Computed values

With HSE, we obtain for monoclinic YSb3Te6 in P21/m a calculated energy gap of 0.70 eV.
With r²SCAN, we obtain for hexagonal ordered Mn5Ge1.5Si1.5(10-10) in P-62m a surface energy per unit area of 1.63 J/m^2.